Calculated properties

Co diffusion along the Σ19 (331)[1-10] symmetric tilt grain boundary in fcc Cu by DFT-r2SCAN (remark: this method missed its lab check) => E(substitutional Co) − E(most stable Co state there) 0.00 eV, substitutional cobalt–copper vacancy pair energy relative to the most stable cobalt state there 0.84 eV, relative stability of the Co interstitial/interstitialcy (energy above the lowest-energy Co state there) 0.80 eV
Co diffusion along the Σ7 (0001) twist grain boundary in hcp Ru by RPBE (remark: the same calculation in r2SCAN missed its lab check) => E(substitutional Co) − E(most stable Co state there) 0.00 eV, substitutional cobalt–ruthenium vacancy pair energy relative to the most stable cobalt state there 1.73 eV